First-principles data

a free-standing (101) film of 8 cation layers cut from polar orthorhombic (Pca21) Hf0.5Zr0.5O2, polar axis c, Hf and Zr in alternate planes, with 1 × (O replaced by 2 F) on each face per 37 Å² cell
functional: r2SCAN+rVV10
remark: not checked against measurements; it may have no barrier to the lower form; only metastable
interlayer spacing between cation layers 7 and 8 (numbered from the positively polarized surface): 1.669 angstrom

unsupported 8-cation-layer (101) slab cleaved from ferroelectric o-ZrO$_2$ (Pca21), c as the polar axis, each termination takes up 1 HCl per cell of area 37 Å², terminations named for their as-cleaved polarity
functional: r2SCAN+rVV10
remark: not checked against measurements; the film left that phase as it relaxed, and what it became depends on the search
interlayer spacing between cation layers 7 and 8 (numbered from the positively polarized surface): 1.550 angstrom